rVV10 gives a neutral vacancy on the sulfur sublattice (V_S) (site 2 of 2) in ZrSSe in Pmn21 (periodic cell with 24 atoms) (remark: doubtful: the moment doesn't fit the electron count, so bands are partly filled on this k-mesh) a calculated widest band gap in the vicinity of the Fermi level of 0.228 eV and a calculated ε(lowest unoccupied) − ε(highest occupied) of 0.000 eV. When ZrSSe (P-3m1) is measured, the band gap is 1.46 eV (single crystal, n-type, approximate). HSE06 predicts that hydrogen incorporated on the oxygen sublattice (H_O) (4-fold site) in HP-clinoenstatite MgSiO3 (1 in every 24 substituted) (remark: doubtful: a label or description may not fit the structure that was computed) has a d_avg (doped site to nearest atom) of 1.916 Å. PET-OMat-S (machine-learned potential) gives neutral aluminum on the yttrium site (Al_Y) in Mg3Y3PdCuAl in P3 (27-atom simulation cell, with respect to the elemental phases) a defect formation energy of 0.94 eV. HSE06 predicts that antimony incorporated on the tin sublattice (Sb_Sn) (next to 4 Si) in Si2GeSn in P1 (1 in every 8 substituted) has a calculated widest band gap in the vicinity of the Fermi level of 0.296 eV and a calculated ε(lowest unoccupied) − ε(highest occupied) of 0.000 eV. PBEsol predicts that Ta2MoMn in P4/mmm has a DOS within ~0.2 eV of E_F of 0.675 states/eV per atom, a mean Fermi speed of 4.600 10⁵ m/s, a Hill shear modulus of 93.10 GPa, an aggregate Young's modulus Y (VRH) of 248.2 GPa, a single-crystal elastic constant C11 of 421.8 GPa and a single-crystal elastic constant C12 of 164.2 GPa. PBEsol predicts that Sc2MoO6 in P42/mnm has a K_0 of 192 GPa. PBEsol predicts that Al4Co4Ni4Cu3Ag in Immm has a ΔE_f of -0.21 eV per atom. optB88-vdW gives Ta substituting for Hf in HfTe3 in P21/m (1 in 8) a DOS within ~0.4 eV of E_F of 0.285 states/eV per atom. r2SCAN+D3(BJ) gives sulfur incorporated on the selenium sublattice (S_Se) (site 1 of 2) in Tl2Hg3Se4 in C2/c (1 in every 16 substituted) a substitutional energy of -0.04 eV. rMS-RPBEl predicts that antimony incorporated on the palladium sublattice (Sb_Pd) in PdTe2 in P-3m1 (1 in every 9 substituted) (remark: doubtful) has a DOS within ~0.4 eV of E_F of 0.455 states/eV per atom. HSE06 predicts that the (100) surface of Y5CS5 in C2/m (11.5 Å film) has a work function φ of 3.13 eV. r2SCAN+rVV10 predicts that TaVCo in P4/nbm has a DOS within ~0.4 eV of E_F of 1.008 states/eV per atom. r²SCAN predicts that antimony incorporated on the palladium sublattice (Sb_Pd) (site 2 of 2) in D024 TiPd3 (1 in every 36 substituted) has a DOS within ~0.4 eV of E_F of 0.687 states/eV per atom. PET-OMAD-S (machine-learned potential) gives La4PdZn in P4/mcc a K_0 of 40 GPa. r²SCAN predicts that neutral sodium on the potassium site (Na_K) (site 1 of 2) in K2NaGaI4 in P2/m (32-atom simulation cell, with respect to the elemental phases) has a defect formation energy of 0.48 eV. HSE06 gives Sb substituting for P (site 3 of 3) in In6GaP7 in R3 (1 in 14) a calculated widest band gap in the vicinity of the Fermi level of 1.328 eV and a calculated ε(lowest unoccupied) − ε(highest occupied) of 1.328 eV. LDA gives ZnGa2SiAs4 in I-42m a K_0 of 76 GPa. r²SCAN gives a neutral vacancy on the silicon sublattice (V_Si) (site 1 of 3) in La2Ir3PdSi4 in P-4m2 (periodic cell with 30 atoms) an average outward displacement of the defect's nearest neighbors of -0.018 Å and a greatest distance moved by any host atom of 0.039 Å. PBEsol predicts that the CsUAuSe3 (110) surface in Cmcm (4.0 Å thick film) has a work function φ of 3.44 eV. HSE06 predicts that the Ta2Nb2C3 (11-20) surface in R-3m (7.8 Å thick film) has a calculated VBM–CBM gap of 0.00 eV. vdW-DF predicts that Ru5Pt2 in Immm has a DOS within ~0.2 eV of E_F of 1.065 states/eV per atom. PBEsol predicts that Au9CuAg2 in Cmmm has a crystallographic density D_x of 17.21 g/cm3, a mean distance to the closest neighbouring atom of 2.812 Å, an a of 3.989 Å, a unit-cell parameter b of 12.16 Å, a unit cell dimension c of 8.164 Å and an average distance from Cu to its 12 nearest neighbors of 2.812 Å. HSE06 gives La4BiAs2Te in P2/m a calculated VBM–CBM gap of 0.00 eV. HISS gives a (001) surface slab of Mg5In2Sn2 (thickness t ≈ 12 Å (ordered-cell indices), Ga substitution at the outermost In sites) a work function φ of 3.77 eV. HSE06 predicts that Au4Ag4Sn in I4/mmm (remark: doubtful: it includes the strain energy of another functional's geometry) has a ΔE_f of -0.06 eV per atom. BEEF-vdW predicts that zinc incorporated on the silicon sublattice (Zn_Si) in Ta2Si in I4/mcm (1 in every 8 substituted) has a substitutional energy of 1.58 eV. HSE06 predicts that the Mg4YAg (001) surface in Pmma (15.3 Å thick film) (remark: doubtful: it includes the strain energy of another functional's geometry) has a surface energy γ of 0.98 J/m^2. vdW-DF2 predicts that LaCu2P2 in P4/nmm has a DOS within ~0.2 eV of E_F of 0.186 states/eV per atom. PBEsol predicts that the Sc8RuCu2 (110) surface in C2/m (8.9 Å thick film) has a work function φ of 3.20 eV. LDA predicts that a neutral Pb vacancy (next to 2 Se and 4 Te) in Pb5Se4Te in I4/mmm (30-atom cell) has a calculated widest band gap in the vicinity of the Fermi level of 0.402 eV and a calculated ε(lowest unoccupied) − ε(highest occupied) of 0.000 eV. r²SCAN gives ruthenium incorporated on the rhodium sublattice (Ru_Rh) in HfRh2Ga in I4/mmm (1 in every 16 substituted) a DOS within ~0.4 eV of E_F of 0.266 states/eV per atom. PBEsol gives tin incorporated on the vanadium sublattice (Sn_V) in monazite-type LaVO4 (1 in every 4 substituted) a net spin magnetic moment per cell of 1 μB and a highest spin moment of any atom of 0.523 μB.